{"formula": "PtPdSe2S2", "sg": "P21/c", "xc": "PBEsol", "remark": "doubtful: the k-points may have missed a band edge, or a crossing of bands", "me* [mₑ]": 0.61}
{"formula": "YAl3N4", "sg": "P-43m", "xc": "rVV10", "me* [mₑ]": 0.25}
{"formula": "Ag2CdMnCl6", "sg": "R3", "xc": "PBE", "me* [mₑ]": 0.30}
{"formula": "Ta2O5", "sg": "Cmmm", "case": "+3% uniaxial strain along [100]", "xc": "r²SCAN", "remark": "doubtful", "me* [mₑ]": 0.43}